DFT results

HISS predicts that Cu4InSn (#216) (at the lattice parameters of InNbCu4) has a D(E) averaged from about 0.2 eV below to about 0.2 eV above E_F of 0.185 states/eV per atom.
EAM (force field) predicts that Ta2TiCo9 (P-3m1) (+3% biaxial strain in the (0001) plane, other dimensions held) has a strain energy per atom of 29.80 meV/atom and a direction-averaged in-plane stress σ_ip (positive for tension) of 11.89 GPa.
r²SCAN predicts that Ca2MgO3 (Immm) (at 3 GPa) (remark: without LO-TO splitting) has a highest phonon wavenumber at q = 0 (without LO–TO splitting) of 492 cm-1.
r2SCAN+rVV10 predicts that Pd5AgSe (P4/mmm) (remark: doubtful) has a D(E) averaged from about 0.2 eV below to about 0.2 eV above E_F of 0.475 states/eV per atom.
PET-OMat-S (machine-learned potential) predicts that Mn4ScTi (#216) (remark: without LO-TO splitting) has a highest phonon wavenumber at q = 0 (without LO–TO splitting) of 346 cm-1.
r2SCAN+D3(BJ) gives Pt2Se3Te (#156) a min. optical phonon freq. at Γ (imag. as negative) of 34.19 cm-1.
HSE12s predicts that gamma′-Ni3Ti has a D(E) averaged from about 0.2 eV below to about 0.2 eV above E_F of 0.311 states/eV per atom and a ⟨v_F⟩ of 2.678 10⁵ m/s.
GGA-PBEsol gives Ag2KPSe4 (#121) (remark: doubtful: the gap is so narrow that the bands may be inverted) a hole effective mass (harmonic mean over directions) of 0.456 mₑ.
optB88-vdW predicts that CdNZr2 (#63) has a D(E) averaged from about 0.2 eV below to about 0.2 eV above E_F of 0.546 states/eV per atom.
optB88-vdW predicts that HfNi6Sb (#123) has a D(E) averaged from about 0.2 eV below to about 0.2 eV above E_F of 0.519 states/eV per atom.
r2SCAN+D3(BJ) predicts that AlCl6In (#5) (biaxially strained by +0.5% in the (001) plane) has a strain energy per atom of 0.299 meV/atom and a direction-averaged in-plane stress σ_ip (positive for tension) of 0.387 GPa.
MACE-MPA-0 (machine-learned potential) predicts that LaNbSe4 (#15) has a modulus of rigidity (Hill average) of 13.35 GPa, a Young's modulus (Voigt–Reuss–Hill average) of 36.23 GPa, a Hill-averaged Poisson ratio of 0.356, a longitudinal sound speed in the polycrystalline material of 3.276 km s⁻¹, an isotropic aggregate V_S of 1.548 km s⁻¹ and a Θ_D (elastic) of 172.4 K.
r²SCAN predicts that O2Sc (#71) has an average volume per atom of 11.0 Å^3/atom.
MACE-MPA-0 (machine-learned potential) predicts that Ca2InO6Sb (#12) has a bulk modulus K of 136 GPa.
LDA predicts that Li2N2Ti (#164) (-1.2% [1-100] uniaxial strain) has a calculated direct gap E_g,dir of 1.397 eV.
GGA-PBEsol predicts that GaIrMg (#107) (remark: doubtful: differences from other cells or methods may come from unequal k-meshes, smearings or other settings; without LO-TO splitting) has a highest phonon wavenumber at q = 0 (without LO–TO splitting) of 322 cm-1.
r²SCAN gives BiNa2O6Ta (#225) an average volume per atom of 13.1 Å^3/atom.
HSE06+D3(BJ) gives S3Se3Sn2Ti (#156) (remark: without LO-TO splitting) a highest phonon wavenumber at q = 0 (without LO–TO splitting) of 362 cm-1.
PET-OMat-S (machine-learned potential) gives TaPd2Ni (P4/mmm) (-3.6% biaxial strain in the (001) plane) (remark: without LO-TO splitting) a highest phonon wavenumber at q = 0 (without LO–TO splitting) of 244 cm-1.
GGA-PBEsol gives GeHfO8Sn2 (#35) an electron effective mass m* of 0.27 mₑ.
r²SCAN predicts that Hf2GeN4 (I-42d) (+2.4% uniaxial strain along [001]) has a unit-cell edge length a of 7.299 angstrom, a c-axis lattice parameter of 6.780 angstrom, a calculated density of 8.931 g/cm³, a nearest-neighbor distance averaged over all atoms of 1.918 angstrom, a smallest first-neighbour distance of nitrogen of 1.857 angstrom and a longest N bond length in the first coordination shell of 2.167 angstrom.
r²SCAN gives HfN4Ti2V (#156) a calculated density of 8.088 g/cm³, a nearest-neighbor distance averaged over all atoms of 2.121 angstrom, a unit-cell edge length a of 2.942 angstrom, a c-axis lattice parameter of 10.44 angstrom and an average distance from the V site to its 6 nearest neighbors of 2.099 angstrom.
r²SCAN gives AgCsMgS2 (#67) (biaxially strained by +1.5% in the (010) plane) (remark: without LO-TO splitting) a highest phonon wavenumber at q = 0 (without LO–TO splitting) of 380 cm-1.
optPBE-vdW predicts that O6PSbSr (#149) has an E_form of -2.22 eV atom⁻¹.
HSE gives B2LaORh2 (#139) a D(E) averaged from about 0.2 eV below to about 0.2 eV above E_F of 0.279 states/eV per atom, a modulus of rigidity (Hill average) of 104.0 GPa, a Young's modulus (Voigt–Reuss–Hill average) of 267.9 GPa, an elastic modulus C11 of 327.9 GPa, an elastic modulus C12 of 155.8 GPa and an elastic modulus C13 of 147.6 GPa.
PET-OMat-S (machine-learned potential) gives Ni7Pt (#225) an average volume per atom of 11.5 Å^3/atom.
LDA predicts that Mg2S3Sr (#164) has a calculated energy gap of 2.30 eV.
HSE predicts that BrCl2HRb4 (#10) (-1% [100] uniaxial strain) has a longest Cl bond length in the first coordination shell of 3.404 angstrom and a ⟨ε_⊥⟩ of 0.305 %.
LDA gives Se8Sn3Zr (#10) a D(E) averaged from about 0.4 eV below to about 0.4 eV above E_F of 0.263 states/eV per atom.
r²SCAN predicts that BiKO2 (#15) has an E_form of -1.49 eV atom⁻¹.
PET-OMat-S (machine-learned potential) predicts that BeCl4Cu2 (#121) (P = 16 GPa) has an average volume per atom of 15.5 Å^3/atom.
r²SCAN predicts that Li2Nb2OSe3 (#156) has a min. optical phonon freq. at Γ (imag. as negative) of -78.65 cm-1.